First-principles data

crystal  symmetry  method  result
Pt₁₂Mn₃Mo  P4/mmm  r2SCAN meta-GGA  plasma frequency 3.81 eV; rms Fermi velocity 3.38 ×10⁵ m/s; resistivity times mean free path 12.9 ×10⁻¹⁶ Ω m²; lowest plasma frequency 2.89 eV; highest plasma frequency 4.19 eV; resistivity times mean free path along best axis 10.9 ×10⁻¹⁶ Ω m²
IrFe₂Cr  I4/mmm  r2SCAN meta-GGA  plasma frequency 5.01 eV; rms Fermi velocity 4.01 ×10⁵ m/s; resistivity times mean free path 8.63 ×10⁻¹⁶ Ω m²; lowest plasma frequency 4.94 eV; highest plasma frequency 5.15 eV; resistivity times mean free path along best axis 8.25 ×10⁻¹⁶ Ω m²
Sb₃Te₂S₈  C2/m  r²SCAN+rVV10  plasma frequency 2.49 eV; rms Fermi velocity 6.32 ×10⁵ m/s; resistivity times mean free path 52.4 ×10⁻¹⁶ Ω m²; lowest plasma frequency 0.50 eV; highest plasma frequency 3.86 eV; resistivity times mean free path along best axis 22.6 ×10⁻¹⁶ Ω m²
Sc₃SiN  Pm-3m  r2SCAN meta-GGA  plasma frequency 4.09 eV; rms Fermi velocity 4.40 ×10⁵ m/s; resistivity times mean free path 13.0 ×10⁻¹⁶ Ω m²
GdIrIn  P-62m  r2SCAN meta-GGA  plasma frequency 2.47 eV; rms Fermi velocity 2.87 ×10⁵ m/s; resistivity times mean free path 25.6 ×10⁻¹⁶ Ω m²; lowest plasma frequency 2.05 eV; highest plasma frequency 3.16 eV; resistivity times mean free path along best axis 16.5 ×10⁻¹⁶ Ω m²
Pd₆Ca₂B  Fm-3m  r2SCAN meta-GGA  plasma frequency 4.06 eV; rms Fermi velocity 6.75 ×10⁵ m/s; resistivity times mean free path 21.2 ×10⁻¹⁶ Ω m²
PtSr₃KO₆  R-3c  r2SCAN meta-GGA  plasma frequency 0.89 eV; rms Fermi velocity 1.15 ×10⁵ m/s; resistivity times mean free path 76.2 ×10⁻¹⁶ Ω m²; lowest plasma frequency 0.79 eV; highest plasma frequency 0.93 eV; resistivity times mean free path along best axis 68.6 ×10⁻¹⁶ Ω m²
Al₂ZnPdRh₂Zr₃  Amm2  r2SCAN meta-GGA  plasma frequency 3.20 eV; rms Fermi velocity 3.75 ×10⁵ m/s; resistivity times mean free path 19.6 ×10⁻¹⁶ Ω m²; lowest plasma frequency 2.14 eV; highest plasma frequency 4.49 eV; resistivity times mean free path along best axis 10.6 ×10⁻¹⁶ Ω m²
Y2Zr3Rh4  P21/c  r2SCAN meta-GGA  plasma frequency 2.03 eV; rms Fermi velocity 2.45 ×10⁵ m/s; resistivity times mean free path 31.2 ×10⁻¹⁶ Ω m²; lowest plasma frequency 1.86 eV; highest plasma frequency 2.11 eV; resistivity times mean free path along best axis 28.9 ×10⁻¹⁶ Ω m²
Ti2NiAs  P21/m  r2SCAN meta-GGA  plasma frequency 2.77 eV; rms Fermi velocity 2.56 ×10⁵ m/s; resistivity times mean free path 17.9 ×10⁻¹⁶ Ω m²; lowest plasma frequency 2.03 eV; highest plasma frequency 3.69 eV; resistivity times mean free path along best axis 10.8 ×10⁻¹⁶ Ω m²
Ir₃Fe₉B₄  Pm  r2SCAN meta-GGA  plasma frequency 2.70 eV; rms Fermi velocity 2.45 ×10⁵ m/s; resistivity times mean free path 20.1 ×10⁻¹⁶ Ω m²; lowest plasma frequency 2.55 eV; highest plasma frequency 2.95 eV; resistivity times mean free path along best axis 17.6 ×10⁻¹⁶ Ω m²
Sn₇La₃  Cmmm  r2SCAN meta-GGA  plasma frequency 3.43 eV; rms Fermi velocity 5.40 ×10⁵ m/s; resistivity times mean free path 25.2 ×10⁻¹⁶ Ω m²; lowest plasma frequency 2.82 eV; highest plasma frequency 3.92 eV; resistivity times mean free path along best axis 21.0 ×10⁻¹⁶ Ω m²
Sn₄CuPd₃La₂  P-4m2  r2SCAN meta-GGA  plasma frequency 4.78 eV; rms Fermi velocity 6.74 ×10⁵ m/s; resistivity times mean free path 14.9 ×10⁻¹⁶ Ω m²; lowest plasma frequency 3.93 eV; highest plasma frequency 5.15 eV; resistivity times mean free path along best axis 12.8 ×10⁻¹⁶ Ω m²
SnLa₂Sb₄  P-4m2  r²SCAN+rVV10  plasma frequency 3.43 eV; rms Fermi velocity 7.15 ×10⁵ m/s; resistivity times mean free path 33.0 ×10⁻¹⁶ Ω m²; lowest plasma frequency 1.82 eV; highest plasma frequency 4.00 eV; resistivity times mean free path along best axis 25.8 ×10⁻¹⁶ Ω m²
Cu₂TiMg  Fm-3m  r2SCAN meta-GGA  plasma frequency 4.32 eV; rms Fermi velocity 4.53 ×10⁵ m/s; resistivity times mean free path 12.7 ×10⁻¹⁶ Ω m²
Zr5Si2As  I4/mcm  r2SCAN meta-GGA  plasma frequency 2.45 eV; rms Fermi velocity 2.31 ×10⁵ m/s; resistivity times mean free path 21.1 ×10⁻¹⁶ Ω m²; lowest plasma frequency 2.09 eV; highest plasma frequency 2.61 eV; resistivity times mean free path along best axis 19.1 ×10⁻¹⁶ Ω m²